First-principles data

Task: estimate the r2SCAN meta-GGA result for monoclinic CrFeK₄O₈ [P2₁/m].
Answer: maximum local magnetic moment 1.28 Bohr magnetons, J_s 0.00 T and E(lowest non-FM order) − E(FM) -1 meV per magnetic atom

Q: What does HSE06 hybrid DFT give for monoclinic O₆Sb₂U [C2/m]?
A: The theoretical energy gap is 2.60 eV.

Task: estimate the DFT (PBE) result for a (010)-oriented surface of orthorhombic AgBaGe₂Sr [Cmcm].
Answer: workfunction 1.87 eV

Q: What does r2SCAN+rVV10 give for a (112)-oriented surface of tetragonal bismuth magnesium titanate [I4mm]?
A: The semilocal ionisation potential IP = E_vac − E_V is 5.90 eV and the E_vac − E_CBM (semilocal DFT) is 4.00 eV.

Q: What does rev-vdW-DF2 give for monoclinic ordered Sn₀.₅Ge₀.₅S [P2₁/m]?
A: The formation energy per atom is -0.41 eV per atom.

Q: What does r2SCAN meta-GGA give for monoclinic CP₂Ti₆ [C2/m]?
A: The theoretical energy gap is 0.00 eV.

Task: estimate the PET-MAD corrected by r2SCAN+rVV10, by classical dynamics result for Tl2CuIrCl6 [R3] (element: Cu, temperature: 600, vacancies: 0).
Answer: logarithm of the copper tracer diffusion coefficient D* (or its upper limit) in the pristine crystal at 600 K -4.86 log₁₀ of cm²/s, log₁₀ of the MD-simulated 600 K Cu ionic conductivity σ (defect-free lattice, DFT-corrected machine-learning potential, may be an upper limit) -0.68 S/cm and activation energy for Cu diffusion in the perfect crystal from MD with a DFT-corrected potential 0.15 eV

Task: estimate the r2SCAN meta-GGA result for rhombohedral Gd₃Ni₂ [R3̄].
Answer: theoretical energy gap 0.00 eV